When an O atom (bonded to 1 In, 1 Ga and 1 Zn at 1.82 to 2.11 Å) in amorphous InGaZnO<sub>4</sub> quenched at 270 K/ps (quenched structure 8, no defects) is calculated with LAK on r2SCAN geometries (remark: such values missed their lab check; a learned potential made the glass; the sign means little, as η is near 1), the nuclear quadrupole coupling constant C_Q of ¹⁷O is 2.18 MHz.
We ran HSE06 on r2SCAN geometries on an O atom (bonded to 2 In and 2 Zn; 3.75 Å from the defect) at an O vacancy (charge +2; the missing O was bonded to 2 In and 2 Zn; nearest metals Zn at 2.0 Å, Zn at 2.4 Å, In at 2.4 Å, In at 2.7 Å and Zn at 3.0 Å) in amorphous In-Ga-Zn oxide (In:Ga:Zn = 5:1:6) (remark: such values missed their lab check; a learned potential made the glass) and found that its nuclear quadrupole coupling constant C_Q of ¹⁷O is 3.01 MHz.
When an O atom (bonded to 2 In and 1 Ga; 3.76 Å from the defect) at interstitial H (charge -1; as H on metal; nearest metals In at 1.7 Å, Ga at 2.5 Å, Ga at 2.6 Å, Ga at 3.3 Å and Ga at 3.3 Å) in amorphous In-Ga-Zn oxide (In:Ga:Zn = 2:2:1) is calculated with HSE06 on r2SCAN geometries (remark: such values missed their lab check; a learned potential made the glass; the structure isn't a minimum in HSE06; usually not the lowest form at this charge), the nuclear quadrupole coupling constant C_Q of ¹⁷O is 4.86 MHz.
When an O atom (bonded to 3 In; 2.35 Å from the defect) at interstitial H (charge -1; as a hydroxyl; nearest metals Zn at 2.3 Å, Zn at 2.5 Å, In at 2.7 Å, In at 2.9 Å and In at 2.9 Å) in amorphous indium zinc oxide with an atomic In:Zn ratio of 2:1 is calculated with LAK on r2SCAN geometries (remark: such values missed their lab check; a learned potential made the glass; it may ionize in a larger cell; metals trap two of the electrons, and in HSE06 such forms are almost never as stable as charge +1; includes a lasting rearrangement of the glass), the nuclear quadrupole coupling constant C_Q of ¹⁷O is 2.94 MHz.